DFT results

[phonons alone in r2SCAN, at 300 K] CoCu3Al6 (P-3m1), spin-orbit: if heavy: phonon-limited electrical resistivity at 300 K = 8.61 μΩ·cm, r2SCAN electron mean free path at 300 K, including any spin-orbit correction = 22.9 nm